{"formula": "clean TiN(100)", "case": "Mo(CO)6 adsorbed on a full inhibitor layer of thiophene (bound by thiophene → C4H3S* + ½ H2; 3.9 per nm²), 1.78 nm² cell", "xc": "transition-state theory on optB88-vdW//r2SCAN+rVV10", "remark": "not checked against measurements; its electronic state is in doubt; with estimated vibrations", "Arrhenius Ea for molecular desorption at 250 °C [eV]": 0.56, "common logarithm of k_des in s⁻¹ for the molecularly adsorbed species leaving intact at 150 °C": 9.7, "common logarithm of k_des in s⁻¹ for the molecularly adsorbed species leaving intact at 250 °C": 11.0, "common logarithm of k_des in s⁻¹ for the molecularly adsorbed species leaving intact at 350 °C": 11.9}
{"formula": "a-Si3N4 surface bearing 4.3 NH2 groups and 4.3 NH groups per nm²", "case": "reaction Ru(acac)2(CO)2 → RuC12H14O6* (in which the surface's Si-N bond parts; Ru(acac)2(CO)2 = bis(acetylacetonato)dicarbonylruthenium), 2.33 nm² cell", "xc": "optB88-vdW//r2SCAN+rVV10", "remark": "not checked against measurements; its edge-sharing tetrahedra may be unusually reactive; one patch of a glass that a learned potential made; the slab has a lower form", "energy change of reaction from isolated reactants to adsorbed products [eV]": -1.05}
{"formula": "clean tungsten (110) surface", "case": "reaction LaCp3 → C15H14La* + H* (by C-H scission; LaCp3 = tris(cyclopentadienyl)lanthanum) at a full inhibitor layer of aniline (bound by aniline → C6H6N* + ½ H2; 2.7 per nm²), 1.48 nm² cell, gas at 10 Pa", "xc": "transition-state theory on r2SCAN+rVV10", "remark": "not checked against measurements; an unconfirmed saddle; assumes that the H is carried off; the inhibitors move aside, over an unknown barrier; with estimated vibrations", "log10(net TOF / s⁻¹) at 150 °C, without competing reactions": -2.5, "log10(net TOF / s⁻¹) at 250 °C, without competing reactions": -1.6, "log10(net TOF / s⁻¹) at 350 °C, without competing reactions": -1.7}
{"formula": "amorphous SiO2 surface bearing 4.1 OH groups per nm²", "case": "TiI4 adsorbed on a full inhibitor layer of (dimethylamino)trimethylsilane (bound by SiMe3(NMe2) + H* → SiC3H9* + C2H7N; 2.8 per nm²), 1.45 nm² cell", "xc": "rev-vdW-DF2//r2SCAN+rVV10", "remark": "not checked against measurements; one patch of a glass that a learned potential made; the slab has a lower form", "energy change on adsorption of the intact molecule (negative if bound) [eV]": -0.42}